First-principles data

## MgCdZn2O4 (space group P-4m2), 1 + 1 superlattice
LDA results
hole mass (harmonic mean over directions): 0.520 m_e
shear modulus (Hill average): 32.21 GPa
Young's modulus (Hill average): 89.83 GPa
elastic constant C11: 205.3 GPa
elastic constant C12: 86.86 GPa
elastic constant C13: 132.1 GPa

## FeRuCo2Ni2 (space group Pm), 1 + 1 superlattice
r2SCAN results
magnetic moment: 1.38 μB per atom

## gallium selenide, 2D form, two layers, parallel, Se over Se
LDA results
calculated smallest direct gap: 1.624 eV

## ordered In0.5Ga0.5S0.5Se0.5, 2D form, two layers, parallel, Se over a hollow
PBE+D3(BJ) results
calculated band gap: 1.25 eV

## niobium disulfide, 2D form, two layers, parallel, S over a deeper S
r2SCAN results
density of states within about 0.2 eV of the Fermi level: 0.625 states/eV per atom

## Hf2ZrTiO8 (space group P-4m2), 1 + 1 superlattice
GLLB-SC results
remark: doubtful
hole mass (harmonic mean over directions): 1.487 m_e

## ScAlN2 (space group C2/m)
PBE results
remark: doubtful: it includes the strain energy of another functional's geometry
formation energy: -1.43 eV per atom

## ordered YTa0.5Nb0.5O4 (space group P-1), 2 + 2 superlattice
PBE results
hole mass (harmonic mean over directions): 1.815 m_e